{"compound": "tetragonal IrMn8", "space_group": "I4/mmm", "method": "AM05", "remark": "not the ground state; doubtful", "density of electronic states g(E) within roughly 0.2 eV on either side of the Fermi level [states/eV per atom]": 1.478}
{"compound": "monoclinic Hf3ZrNi4Ga2Sb2", "space_group": "C2", "system": "-1.2% uniaxial strain along [001]", "method": "PBEsol", "cell volume per atom [Å³ per atom]": 17.3}
{"compound": "cubic CsKMoBr6", "space_group": "F-43m", "method": "PBEsol", "second-order elastic constant C44 [GPa]": 8.66, "maximum site-projected spin moment [μ_B]": 1.389, "Poisson's ratio νH in the Hill approximation": 0.303, "longitudinal sound speed in the polycrystalline material [km s⁻¹]": 2.225, "shear sound speed (polycrystalline) [km s⁻¹]": 1.182, "Debye characteristic temperature from elastic data [K]": 124.3}
{"compound": "W3MoS7Se", "system": "two-dimensional crystal", "method": "PBEsol", "remark": "doubtful", "EA [eV]": 3.79}
{"compound": "orthorhombic VFeCoPt", "space_group": "Pmmm", "method": "LDA", "remark": "doubtful", "net spin moment [μB/atom]": 0.37}
{"compound": "tetragonal NiRh3Co4", "space_group": "P4mm", "system": "-0.75% uniaxial strain along [110]", "method": "MACE-MPA-0 (machine-learned potential)", "strain energy Es [meV per atom]": 0.418, "σ_uniaxial (tensile > 0) [GPa]": -1.451}
{"compound": "tetragonal VTa8", "space_group": "I4/mmm", "method": "PET-OMAD-S (machine-learned potential)", "second-order elastic constant C44 [GPa]": 28.09, "Poisson's ratio νH in the Hill approximation": 0.423, "longitudinal sound speed in the polycrystalline material [km s⁻¹]": 3.640, "shear sound speed (polycrystalline) [km s⁻¹]": 1.327, "Debye characteristic temperature from elastic data [K]": 173.8}
{"compound": "CsMg3ZnSbAs2", "space_group": "Pmm2", "method": "sX-LDA", "calculated smallest direct gap [eV]": 1.073}